Calculated properties

Crystal	Theory	Remark	Result
interface of Sr0.5Ba0.5HfO3 with PbSnO3, (001) orientation, at the in-plane lattice constant of PrScO3	a dielectric-dependent hybrid with spin–orbit coupling	-	hole barrier from the first layer into the second -0.973 eV; calculated first layer's gap 6.011 eV; calculated second layer's gap 3.028 eV
orthorhombic SiS2(010)/monoclinic As2Te3(001) heterointerface	r2SCAN+rVV10 with HSE06 band edges	-	valence offset (film less substrate) -2.04 eV; conduction offset (film less substrate) 1.17 eV
fcc Ni(111)/tetragonal LaCuOSe(101) interface	r2SCAN+rVV10	-	shortest distance across 1.93 Å; interface dipole 1.23 eV
Yb3Si5 contact on CdS(0001)	r2SCAN with HSE06 band edges	this method failed a lab check: a barrier's change between two contacts on one III–V crystal; this method failed a lab check: a barrier's change between two nitrides or other such compounds on Si or Ge	electron barrier -0.36 eV; hole barrier 2.52 eV
vacancy-ordered double perovskite Cs2ZrCl6(110)/cubic La2Hf2O7(110) heterointerface	r2SCAN+rVV10 with HSE06 band edges	-	valence offset (film less substrate) -1.41 eV; conduction offset (film less substrate) -2.39 eV
P4/mmm MnPt(101) on Pnnm OsAs2(010)	r2SCAN+rVV10	-	shortest distance across 2.34 Å; interface dipole 0.34 eV
orthorhombic Cu3Sn(100)/orthorhombic ScAlN2(010) [wurtzite (10-10)] interface	r2SCAN+rVV10	-	shortest distance across 2.04 Å; interface dipole 2.37 eV
crystalline Sc3Lu on amorphous HfO2 with 7 O/nm² between them	r²SCAN	a learned potential made the glass	work function of the parted electrode 3.273 eV; unrelaxed work of separation 3.535 J/m²
Cu(111) coating on WC-terminated W2C(110) (ζ-Fe2N type)	r2SCAN+rVV10	-	work of separation 3.49 J/m²; work of adhesion (at most twice the metal's surface energy) 3.49 J/m²; contact angle 28 degrees; spacing 1.45 Å
orthorhombic InGaN2(010) [wurtzite (10-10)]/foordite SnNb2O6(100) interface	r2SCAN+rVV10	-	work of separation 1.00 J/m²; shortest distance across 2.16 Å; interface dipole 0.43 eV
Ca3Au on CdSe(10-10)	r²SCAN	-	interface energy -2.61 J/m²
rock-salt MgO(100)/tetragonal GeO2(100) heterointerface	r2SCAN+rVV10 with HSE06 band edges	-	valence offset (film less substrate) 0.26 eV; conduction offset (film less substrate) 3.21 eV